cubic lithium antimonide was studied in HSEsol, where its net moment equals 0.00 μB per atom.
LiBi₃O₄I₂ [Amm2, No. 38] was studied in r²SCAN+D4, where its net moment equals 0.00 μB per atom.
Within r²SCAN, RbFe2Pd2As2 [C2/m] is found to have a net moment of 0.00 μB per atom.
Cs2Zn3S4 [C2/c] was studied in HSE06, where its net moment equals 0.00 μB per atom.
AgTaS₃ [Cmcm, No. 63] was studied in PBE, where its net moment equals 0.00 μB per atom.
LiScRh₂ [Fm-3m, No. 225] was studied in PBE, where its net moment equals 0.00 μB per atom.
ThCr2Si2-type BaRh₂As₂ [I4/mmm, No. 139] was studied in r²SCAN, where its net moment equals 0.00 μB per atom.
CsLa₂CuSe₆ [C2/m, No. 12] was studied in r²SCAN, where its net moment equals 0.00 μB per atom.